Crystal	Space group	Method	⟨d⟩ from the B site to its 4 NNs [angstrom]
monoclinic In2BAlN4	Pm	PBEsol	1.754
monoclinic InBN2	Cm	PBEsol	1.691
monoclinic InBAlN3	P2_1	PBEsol	1.610
monoclinic B3PAsSb	Cm	PBEsol	2.097